1. amorphous InGaZnO4 with a low mass density of 4.75 g cm⁻³, O atom (bonded to 1 In, 1 Ga and 1 Zn; 2.48 Å from the defect) at an O vacancy holding two H (charge +2; as one H on metal and a hydroxyl; the missing O was bonded to 2 In, 1 Ga and 1 Zn; nearest metals Zn at 2.0 Å, Ga at 2.1 Å, In at 2.6 Å, In at 2.7 Å and Ga at 3.3 Å): HSE06 on r2SCAN geometries (remark: such values missed their lab check; a learned potential made the glass; the sign means little, as η is near 1) ¹⁷O NMR quadrupolar coupling parameter C_Q 4.77 MHz